Simulation summary

DFT-PBEsol predicts that CrMnAs [P4/nmm] has a lattice parameter a of 3.590 Å and a length of lattice vector c of 6.057 Å.
DFT (r2SCAN) gives titanium platinum nickel germanide (Ti4Pt3NiGe4) [P-4m2] a lattice parameter a of 4.137 Å and a length of lattice vector c of 11.84 Å.
DFT (r2SCAN) predicts that ZrIrGa5 intermetallic [P4/mmm] has a lattice parameter a of 4.228 Å and a length of lattice vector c of 6.677 Å.
DFT (r2SCAN) gives Ge substituting for P (site 3 of 8) in In2GaAlP4 [Pm] (1 in 16) a lattice parameter a of 6.952 Å, a unit-cell edge length b of 4.028 Å, a length of lattice vector c of 13.42 Å, a mean dopant-site bond length (CN = 4) of 2.519 Å and a relative change in volume per atom of 0.872 %.
DFT (r2SCAN) predicts that PdIn2 intermetallic [Fm-3m] has a lattice parameter a of 6.394 Å, a D_calc of 8.538 g/cm3, a mean distance to the closest neighbouring atom of 2.769 Å and a shortest nearest-neighbor distance of 2.769 Å.
DFT (r2SCAN) gives a Hf_Ti center (site 1 of 3) in ordered TiPtGe0.4Si0.6 [Imm2] (substitution level 1/10) a lattice parameter a of 4.185 Å, a unit-cell edge length b of 20.92 Å, a length of lattice vector c of 5.925 Å, a mean dopant-site bond length (CN = 4) of 2.611 Å and a relative change in volume per atom of 1.099 %.
DFT (r2SCAN) predicts that SrAu11Cu intermetallic [P-1] has a lattice parameter a of 5.592 Å, a unit-cell edge length b of 7.092 Å and a length of lattice vector c of 7.235 Å.
DFT-PBEsol predicts that Ca substituting for Na in NaYP2O7 [P21] (1 in 4) has a lattice parameter a of 7.101 Å, a unit-cell edge length b of 5.367 Å, a length of lattice vector c of 8.732 Å, a mean dopant-site bond length (CN = 6) of 2.441 Å and a relative change in volume per atom of 0.647 %.
hybrid DFT (HSE06) predicts that radium cadmium arsenide (RaCd2As2) [P-3m1] has a lattice parameter a of 4.578 Å, a length of lattice vector c of 7.925 Å, a D_calc of 6.935 g/cm3, a mean distance to the closest neighbouring atom of 2.893 Å and a shortest nearest-neighbor distance of 2.766 Å.
DFT (r2SCAN) gives a Tl_Rb center in rubidium copper iodide (RbCu2I3) [Pnma] (substitution level 1/8) a lattice parameter a of 14.19 Å, a unit-cell edge length b of 5.214 Å, a length of lattice vector c of 11.13 Å, a mean dopant-site bond length (CN = 10) of 3.862 Å and a relative change in volume per atom of -0.753 %.
rVV10 gives a Bi_As center (3-fold site) in As2Te3 [P-1] (substitution level 1/20) a lattice parameter a of 4.148 Å, a unit-cell edge length b of 7.589 Å, a length of lattice vector c of 10.23 Å, a mean dopant-site bond length (CN = 3) of 3.055 Å and a relative change in volume per atom of 1.019 %.
DFT (r2SCAN) gives an As_In center in chalcopyrite AgInSe2 (substitution level 1/8) a lattice parameter a of 6.156 Å, a length of lattice vector c of 11.86 Å, a mean dopant-site bond length (CN = 4) of 2.607 Å and a relative change in volume per atom of 0.008 %.